Calculated properties

* surface reaction CH3OH* → CH3* + OH* on Rh(111) precovered with 1.9 (EtCp)/nm², in-plane cell area 1.57 nm²: harmonic transition-state theory on RPBE//rev-vdW-DF2 log10(k_1/s⁻¹), forward step, T = 200 °C -11.6, log10(k_1/s⁻¹), forward step, T = 300 °C -7.5, log10(k_1/s⁻¹), forward step, T = 400 °C -4.5, log10(k_rev/s⁻¹) at 300 °C, per site at unit coverages -4.4, log10 of the reactive sticking coefficient at 300 °C, neglecting site blocking by the layer -23.4
* indium zinc oxide (amorphous, 2 In per 1 Zn), O atom (bonded to 2 In and 1 Zn at 2.04 to 2.18 Å), melt-quench model no. 4, without defects: r²SCAN with semicore states (remark: such values missed their lab check; a learned potential made the glass) ¹⁷O quadrupolar coupling constant C_Q 3.79 MHz
* monoclinic zirconium oxide in P21/c, Sn incorporated on the Zr sublattice, charge -1, spin 1/2, about C1 symmetry, nucleus: O with 2 Zr at 2.03 to 2.12 Å and 1 Sn at 2.10 Å, 2.1 Å from the atom with the most spin: DD-PBE0 on HSE06 geometries (remark: this charge is never the stable one) ¹⁷O hyperfine coupling (A_xx + A_yy + A_zz)/3 -74.1 MHz, axial component of the ¹⁷O hyperfine tensor, (A∥ − A_iso)/2 -9.43 MHz, eQV_zz/h at the ¹⁷O nucleus -2.85 MHz, Voronoi spin population of the atom 0.066 electrons
* SiH2ClN(CH3)2 + HCl → SiHCl2N(CH3)2 + H2 protolysis transition state in the gas phase, singlet pathway: ωB97X-D3(BJ) forming H-H bond distance 0.89 Å, Mayer bond order for the newly forming hydrogen–hydrogen bond 0.50
* gallium zinc oxide (amorphous, 5 Ga per 1 Zn), Ga atom (bonded to 5 O; to 4 O without the defect; 2.45 Å from the defect) at interstitial H (charge -1; as a hydroxyl; nearest metals Ga at 2.4 Å, Ga at 2.5 Å, Ga at 2.5 Å, Ga at 2.7 Å and Ga at 2.9 Å): LAK on r²SCAN geometries (remark: such values missed their lab check; a learned potential made the glass; metals trap two of the electrons; includes a lasting rearrangement of the glass) NQCC C_Q for Ga-71 13.5 MHz
* cubic nickel disilicide in Fm-3m, CaF2-type, under uniaxial tensile stress along [100]: r²SCAN (remark: past the first instability in r2SCAN) dilatation at 70% applied strain in tension 33.8 %
* cubic BAs in F-43m, Sc on B's site: DD-RSH-CAM closest scandium–boron distance, charge state +1 2.31 Å, distance of the Sc atom from the lattice site, charge +1 1.70 Å, closest scandium–arsenic distance, charge state 0 2.36 Å, distance of the Sc atom from the lattice site, charge 0 1.22 Å
* a-Hf2Si2O5N2, reaction Si-N + HBr → Si-Br + H-N of one molecule with one Si-N bond, at one 1.75 Å bond picked for a low transition state and as typical, with the attacked Si bonded to 2 O and 2 N, and the leaving N to 3 Si at angles of 110° and 120° to the bond: rev-vdW-DF2 on r²SCAN+rVV10 geometries (remark: barely checked against measurements; a learned potential made the glass; other bonds change too; probably about 0.2 eV too low, to judge by coupled cluster on molecules; the search is unsure in glasses with a metal; the attacked bond doesn't fully break; a higher saddle may lie on the way) saddle-point energy (isolated molecule + pristine glass taken as zero) 1.89 eV
* bilayer of BiTeCl (Te-Bi-Cl from the bottom) on BiTeCl (Cl-Bi-Te from the bottom) in AcB CbA stacking, stacking written from the bottom layer up, anion sites capitalized: r²SCAN+rVV10 (remark: not checked against measurements) energy of the valence band top at the Gamma point measured from the vacuum level above -6.681 eV, wavefunction weight on layer 1 from the bottom at the valence band edge E_v 50 %, wavefunction weight on layer 2 from the bottom at the valence band edge E_v 50 %, E_C(Γ) − E_vac,top -5.018 eV, CBM weight on layer 1 from the bottom 50 %, CBM weight on layer 2 from the bottom 50 %
* bare tetragonal SrTiO3(001), TiO2-ended, ordered monolayer of the thiol C10H5F17S (R-SH → RS* + H*, R = 1H,1H,2H,2H-perfluorodecyl, H* on a surface anion), 2.2 molecules/nm², 2 per cell: rev-vdW-DF2 (remark: not checked against measurements) energy of reaction per attached molecule starting from the unfunctionalised substrate and the gas (negative if downhill) -1.75 eV, grafting energy per unit area from the vapour onto the ungrafted surface (negative = favourable) -3.9 eV/nm²
* an extra Hf atom in amorphous Cu50Ta50, relaxed from the largest voids, mean over sites: RPBE on r²SCAN geometries (remark: the same calculation in r2SCAN missed its lab check; a learned potential made the glass; some hops end in hardly any well; single hops understate the barrier to diffusion) lowest single-hop migration barrier 1.27 eV
* RuCp2 adsorbed on β-Si3N4(10-10) with 4.5 NH2 and 4.5 NH per nm², coverage 0.76 per nm², intact: rev-vdW-DF2//r²SCAN+rVV10 (remark: not checked against measurements) energy of adsorption, negative when adsorption is favorable -0.73 eV